We ran PBE0@PBE on a neutral Zr-on-Hf antisite in HfZrS4 (P2/m) (24-atom cell) and found that its theoretical maximum gap around the Fermi energy is 2.508 eV and its theoretical energy gap between occupied and unoccupied states is 2.508 eV.
When Sn3SSeTe (P3m1) is calculated with r²SCAN, the theoretical maximum gap around the Fermi energy is 0.301 eV and the theoretical energy gap between occupied and unoccupied states is 0.301 eV.